First-principles data

1. Pd₅As (space group C2/m), (110) surface, top layer Pd, then Pd, As, Pd, Pd and Pd: r²SCAN azimuthally averaged tensile surface stress 2.0 N/m
2. Sc₃Te₄ (space group C2/m), (100) surface, top layer a half layer of Sc, then Te, Te, Sc and Sc: r2SCAN+rVV10 azimuthally averaged tensile surface stress -0.4 N/m
3. Ba3Ta2O8 (space group R-3m), (0001) surface, ending in Ba over 3 O: r²SCAN azimuthally averaged tensile surface stress 0.8 N/m
4. BiO₂ (space group C2/c), (100) surface, top layer a half layer of Bi, then O: r²SCAN azimuthally averaged tensile surface stress -1.3 N/m